With SevenNet-l3i5 (machine-learned potential), we obtain for Pd5Sn7 (space group I4mm, no. 107) a volume of 21.7 Å^3/atom.